Simulation summary

Compound  Symmetry  Theory  Formation energy [eV per atom]
Ga$_7$AlSb$_2$As$_6$  R3, no. 146  PBEsol  -0.16
Zr$_2$Ag intermetallic  I4/mmm, no. 139  PET-OMat-S (machine-learned potential)  -0.12